Calculations on KBaPdTaO6 (R3m) with r²SCAN+rVV10 yield a calculated band gap of 0.55 eV.

With hybrid DFT (HSE06), we obtain for Rb2NaYH6 (Fm-3m) a calculated band gap of 3.86 eV.

Calculations on KMgAl3N4 (P-1) with hybrid DFT (HSE06) yield a calculated band gap of 4.53 eV.

Calculations on KBa5BiZn3Ge5O21 (P2) with hybrid DFT (HSE06) yield a calculated band gap of 2.64 eV.

Calculations on double perovskite LiLa2TaO6 with hybrid DFT (HSE06) yield a calculated band gap of 5.64 eV.

Calculations on PbO2 (Pnma) with DFT (r2SCAN) yield a calculated band gap of 0.26 eV. When PbO2 (β, P42/mnm) is measured, the optical gap is 1.7 eV.

Calculations on ordered Mg0.2Hg0.8S (I-4m2) with hybrid DFT (HSE06) yield a calculated band gap of 0.96 eV.

With GW (G0W0 from r²SCAN), we obtain for BaCaCdGa2GeO8 (Pc) (start: r²SCAN) a calculated band gap of 4.96 eV.

With DFT (r2SCAN), we obtain for Ni7Pd2 (Immm) a calculated band gap of 0.00 eV.

Calculations on Nb2PtC (P63/mmc) with DFT (r2SCAN) yield a calculated band gap of 0.00 eV.

Calculations on Li3Ga3As4O12 (P21212) with G0W0 with spin-orbit coupling yield a calculated band gap of 6.38 eV.

With an optimally tuned hybrid with spin-orbit coupling, we obtain for CsAlO(TeO3) (Cmc21) a calculated band gap of 6.37 eV.

With DD-r²SCANH with spin-orbit coupling, we obtain for LaAlGe3O9 (R-3) a calculated band gap of 5.11 eV.

With hybrid DFT (HSE06), we obtain for GaV3O9 (P63/m) a calculated band gap of 4.34 eV.

Calculations on GaS2 (P-1) with r²SCAN+rVV10 yield a calculated band gap of 1.40 eV.

With r²SCANh, we obtain for MgS (P4/m) a calculated band gap of 2.50 eV.

With r²SCANh, we obtain for Pt31GeS32 (Cm) a calculated band gap of 0.84 eV.

With DFT (r2SCAN), we obtain for Cs3Ga13As10 (P42/mmc) a calculated band gap of 0.69 eV.

Calculations on MgRu3Os3Al2Si7 (P-1) with hybrid DFT (HSE06) yield a calculated band gap of 0.83 eV.

With r²SCAN+rVV10, we obtain for Na3Cu26 (P4/mmm) a calculated band gap of 0.00 eV.

With hybrid DFT (HSE06), we obtain for In15IrTaV15O64 (P1) a calculated band gap of 1.93 eV.

With hybrid DFT (HSE06), we obtain for RbLa3Hf4Sb2Te2O24 (P1) a calculated band gap of 4.97 eV.

With PBE0, we obtain for Tl3PaF8 (I4/mcm) a calculated band gap of 5.25 eV.

With hybrid DFT (HSE06), we obtain for KTl3Cr2V2Cl10F2 (P1) a calculated band gap of 3.38 eV.